Calculated properties

Q: What does HLE17 give for ZnYPS in R-3m (remark: doubtful)?
A: The electron effective mass is 0.24 m_e.

Q: What does DFT-HSE06 give for CdPbCaO2Cl2 in Cm?
A: The electron effective mass is 0.84 m_e.

Task: estimate the DFT-HSE06 result for B6Sb5P in P31m.
Answer: electron effective mass 0.29 m_e

Task: estimate the DFT-HSE06 result for AgYTe2 in R3m.
Answer: electron effective mass 2.04 m_e

Q: What does DFT (LDA) give for ordered Mg0.2Cd0.8S in I-4m2?
A: The electron effective mass is 0.13 m_e.

Q: What does DFT (LDA) give for Al2GeS in I-42d?
A: The electron effective mass is 0.30 m_e.

Q: What does DFT (LDA) give for In2ScKI5Cl in P1 (remark: doubtful)?
A: The electron effective mass is 1.78 m_e.

Task: estimate the SG4 result for TlRb2CsCl6 in R3.
Answer: electron effective mass 1.10 m_e

Q: What does HISS give for Al3In3NP5 in P3m1?
A: The electron effective mass is 0.21 m_e.

Task: estimate the r²SCAN+rVV10 result for RbCsS in P42/mmc.
Answer: electron effective mass 0.36 m_e

Q: What does DFT-r2SCAN give for CaC2N2SeS in P-1 (remark: doubtful: it relaxed to a cell whose proportions differ from the given one's by over 8%)?
A: The electron effective mass is 1.43 m_e.

Task: estimate the DFT (LDA) result for SnZn2SiP4 in I-4.
Answer: electron effective mass 0.43 m_e